According to HSE06, Mg3MoO6 [R3] has an integrated molar absorption coefficient of the strongest IR line at the HSE06 level of 1600 km/mol per formula unit, a total IR intensity per unit volume (HSE06) of 96.78 km/mol per Å³, a fraction of the total IR intensity in the strongest line (HSE06) of 16 % and a HSE06 maximum zone-center phonon frequency without the non-analytical term correction of 820 cm-1.